| Crystal | Space group | Case | Theory | Remark | Result |
|---|---|---|---|---|---|
| α-Al2O3 | #167 | Ca incorporated on the Al sublattice complexed with C incorporated on the Al sublattice (CaAl–CAl), charge -2, atom: C with 2 O at 1.32 to 1.40 Å, 1 Al at 2.25 Å and 1 Ca at 2.79 Å, part of the defect | HSE06 ΔSCF on r2SCAN geometries | such values missed their lab check | core-level C 1s binding-energy shift (relative to C on Al's site at charge +1) -4.90 eV |
| amorphous Ga-Zn-O with Ga:Zn = 1:2 | - | O atom (bonded to 4 Zn; 2.80 Å from the defect) at an O vacancy holding one H (charge +1; as H on metal; the missing O was bonded to 1 Ga and 3 Zn; nearest metals Ga at 1.9 Å, Zn at 2.0 Å, Zn at 2.5 Å, Zn at 2.6 Å and Zn at 3.5 Å) | LAK on r2SCAN geometries | such values missed their lab check; a learned potential made the glass | quadrupole coupling C_Q of ¹⁷O -1.59 MHz |
| GaN | - | N interstitial complexed with P incorporated on the N sublattice (N_i–P_N), charge +1, C1 symmetry, local vibrational mode: the 3rd highest of 6 found about its light atoms | RPBE at r2SCAN's lattice | may lie within the host's longitudinal optical band | harmonic wavenumber 739 cm-1 |
| O vacancy close to the GaN(0001)/Al2SiO5 interface | - | 5.0 Å into the amorphous Al2SiO5 from interface 1, the Ga face, (0001), of GaN against Al2SiO5, at a site bonded to 2 Al + 1 Si | HSE06 | one site in one model; shallow levels aren't counted; a lower structure may be missing | stable charge with the Fermi level at the VBM of GaN 2 e; stable charge with the Fermi level at the CBM of GaN 0.00 e |